Calculated properties

initially bare Al(111), after adsorbing 7.3 N per nm², removal of one surface atom as Al(g), 0.83 nm² cell
functional: rev-vdW-DF2//r2SCAN+rVV10
remark: not checked against measurements; a rebuilt layer, which a real surface needn't reach; an upper bound
energy cost of removal at the easiest site found, with any ligands abstracted from the surface: 3.38 eV

amorphous InGaZnO_x (In/Ga/Zn molar ratio 1/3/6), H atom (neighbours Ga at 1.71 Å (which has 4 O), Zn at 1.77 Å (4 O); nearest O at 2.35 and 2.41 Å) at interstitial H (charge -1; as H on metal; nearest metals Ga at 1.7 Å, Zn at 1.8 Å, Ga at 2.2 Å, Ga at 2.6 Å and In at 3.5 Å)
functional: LAK on r2SCAN geometries
remark: such values missed their lab check, which had only other elements; a learned potential made the glass; usually not the lowest form at this charge
NQCC C_Q for ²H: 0.056 MHz
electric-field-gradient (EFG) asymmetry η: 0.24